First-principles data

Calculations on gaseous TiF2Cl2 (name: dichlorodifluorotitanium) with ωB97X-D3(BJ) yield a vibrational zero-point energy of 0.213 eV, a minimum harmonic frequency ω_min of 126 cm-1 and a maximum harmonic wavenumber ν̃_max of 809 cm-1.